DFT results

## NH-covered Al/Cu-terminated η2-CuAl(001) surface (axes b < c < a), 1.23 nm² cell
rev-vdW-DF2 results
remark: not checked against measurements
average formation energy per adsorbed species at 0.8 per square nanometre, relative to NH3 and H2 in the gas phase: -0.30 eV

## an adlayer of OH on Al-terminated NiAl(100), 1.0 nm² cell
r2SCAN+rVV10//rev-vdW-DF2 results
remark: not checked against measurements; the surface itself rearranges
average formation energy per adsorbed species at 13.1 per square nanometre, relative to H2O and H2 in the gas phase: -1.84 eV
average formation energy per adsorbed species at 17.1 per square nanometre, relative to H2O and H2 in the gas phase: -1.49 eV